Computed values

chalcopyrite cadmium tin diphosphide (space group I-42d, No. 122) by HSE06 => calculated band gap 1.1 eV [lab value: band gap = 1.23 eV (77 K, direct, A transition, photoluminescence)]
AgZn2BO4 (space group I-42m, No. 121) by evGW0 => calculated band gap 2.8 eV
Ta3MoN2 (space group P4mm, No. 99) by r²SCAN => calculated band gap 0.0 eV
PdCuGe24Si32P6 (space group P1, No. 1) by HSE06 => calculated band gap 0.3 eV
Zr3GeO8 (space group I-42m, No. 121) by HSE06 => calculated band gap 5.8 eV
TlAgO2 (space group R-3m, No. 166) by HSE06 => calculated band gap 0.3 eV
Sm5Tl2 (space group C2/c, No. 15) by r²SCAN (remark: 4f levels left out) => calculated band gap 0.0 eV
AgIrS2 (space group P2_1/m, No. 11) by r2SCAN+rVV10 => calculated band gap 1.0 eV
Ta2Te2Se (space group C2/m, No. 12) by HSE06 => calculated band gap 0.0 eV
Ba8Bi15VO48 (space group P312) by HSE06 => calculated band gap 2.6 eV
GdBrF2 (space group P21/m) by HSE06 => calculated band gap 5.3 eV
Sr8Y3Cu8BeNb4O32 (space group P1) by r2SCAN+U => calculated band gap 0.1 eV
rock-salt PbSe (space group Fm-3m) by HSE06 with spin-orbit coupling => calculated band gap 0.1 eV [lab value: band gap = 0.26 eV (rocksalt, direct)]
Rb2Pb2O3 (space group I2_13, No. 199) by r²SCAN => calculated band gap 2.1 eV
Nd2NCl2F (space group Ibam) by r²SCAN (remark: 4f levels left out) => calculated band gap 3.0 eV
Zr2IrZn (space group P2_1/m, No. 11) by r²SCAN => calculated band gap 0.0 eV
NaTbP2S6 (space group P-1, No. 2) by HSE06 (remark: 4f levels left out) => calculated band gap 3.6 eV
MoSi15C16 (space group I-43m) by HSE06 => calculated band gap 1.3 eV
Na2ZnO2 (space group P2_1/c, No. 14) by r²SCAN => calculated band gap 2.0 eV
Mg2Ga2Ti2O9 (space group Cc, No. 9), spin polarisation off by r2SCAN+U => calculated band gap 4.0 eV
TaRu5 (space group P-62m, No. 189) by LDA => calculated band gap 0.0 eV
Sn3Te4 (space group R-3m, No. 166) by r²SCAN => calculated band gap 0.0 eV
TbIG garnet by r2SCAN+U (remark: 4f levels left out) => calculated band gap 2.2 eV
InAlBi2 (space group I-42d, No. 122) by HSE06 with spin-orbit coupling => calculated band gap 0.0 eV
Ba2Mg15Al2 (space group C2/m, No. 12) by HSE06 => calculated band gap 0.0 eV
RbAgZrTe3 (space group P2_1/m, No. 11) by HSE06 => calculated band gap 0.7 eV
TiGa2Al (space group P4/mmm, No. 123) by r²SCAN => calculated band gap 0.0 eV
Bi15GaO24 (space group P1, No. 1) by r2SCANh => calculated band gap 3.3 eV
CuTa3O8 (space group P2_1/c, No. 14) by HSE06 => calculated band gap 2.3 eV
AgCuCdSiS4 (space group Pc) by r2SCAN+rVV10 => calculated band gap 1.4 eV
Bi3TeSe3 (space group P2_1/m, No. 11) by HSE06 => calculated band gap 0.0 eV
alpha-lead monoxide by HSE06 => calculated band gap 2.0 eV [lab value: band gap = 1.9 eV (tetragonal, indirect)]